Calculated properties

Crystal & Symmetry & Functional & Remark & Result \\
\hline
calcium gold silicide CaAuSi & Pmma, No. 51 & PET-OMAD-S (machine-learned potential) & - & formation energy per atom -0.6 eV/atom \\
LiTaO2 & P63/mmc & GGA-PBEsol & - & compression modulus 173 GPa \\
Eu-Ag-Ga compound EuAg$_3$Ga & I4mm, No. 107 & HSE06 hybrid DFT & doubtful: it relaxed to a cell whose proportions differ from the given one's by over 8% & theoretical bandgap energy 0.0 eV \\
ordered Zn$_{1.5}$Cd$_{0.5}$OS & C2, No. 5 & HSE06 hybrid DFT & - & theoretical density 5.082 g cm⁻³; mean nearest-neighbour distance 2.106 angstrom; lattice parameter a 11.15 angstrom; b 5.087 angstrom; lattice parameter c 5.164 angstrom; conventional-cell β 115.5 degrees \\